Task: estimate the PBEsol result for Ca₄Ag₂Ga (R-3m, No. 166).
Answer: energy of formation -0.3 eV/atom